DFT results

* cubic Y2O3 [Ia-3], Ni on Y's site, charge 0, spin 1/2, on the Y site with 6 O at a mean 2.28 Å, about Ci symmetry, nucleus: Ni with 4 O at 2.00 Å, part of the defect and with the most spin: DD-PBE0 on HSE06 geometries (remark: not checked against measurements) nuclear quadrupole coupling constant e²qQ/h of ⁶¹Ni -19.0 MHz
* corundum (alumina), interstitial nickel, charge -1, spin 1/2, about C1 symmetry, nucleus: Ni with 3 O at 1.97 to 2.22 Å and 4 Al at 2.18 to 2.28 Å, part of the defect and with the most spin: r²SCAN on HSE06 geometries (remark: not checked against measurements; this charge is never the stable one) nuclear quadrupole coupling constant e²qQ/h of ⁶¹Ni 24.7 MHz